| compound | space group | case | functional | remark | formation energy per atom [eV/atom] | experiment |
|---|---|---|---|---|---|---|
| TaNbS5 | P2/m | - | r²SCAN | - | -0.8 | - |
| TaSiC2 | P63mc | - | SevenNet-l3i5 (machine-learned potential) | - | 0.0 | - |
| SnZn2O3 | Imm2 | - | GGA-PBE | - | -1.2 | - |
| MoAg | Pm-3m | - | GGA-PBE | - | 1.0 | - |
| TaNb6P7 | P-6m2 | - | PET-MAD-S 1.6 (machine-learned potential) | - | -1.1 | - |
| MgGeO3 | R32 | - | r²SCAN | - | -2.3 | MgGeO3 (phase not stated): formation enthalpy -1208.3 kJ/mol (298 K) |
| Ag2NiSn | Pm | - | DFT-LDA | doubtful: it includes the strain energy of another functional's geometry | 0.1 | - |
| YScInN3 | P-3m1 | P-3m1 order with 33% unlike pairs | DFT-LDA | doubtful: it includes the strain energy of another functional's geometry | -1.4 | - |
| CuFe2Co2Ni7 | P-4m2 | - | vdW-DF-cx | - | 0.0 | - |
| V2Fe2O3F9 | P1 | - | PBE+U | - | -2.6 | - |
| DyCr4Zn3O12 | Im-3 | - | PBE+U | - | -2.2 | - |
| hexagonal copper monoselenide | - | initial space group P63/mmc | PBE+D4 | doubtful: it includes the strain energy of another functional's geometry | -0.1 | formation enthalpy -39.5 kJ/mol, or -0.205 eV/atom (α, 298.15 K, direct synthesis calorimetry) |